DFT results

Formula & Space group & Theory & Remark & Formation energy referenced to the Cmcm phases of YCo and LuCo [meV atom⁻¹] \\
\hline
monoclinic YLu3Co4 & Cm & MS-B86bl & doubtful: it includes the strain energy of another functional's geometry & 3.394 \\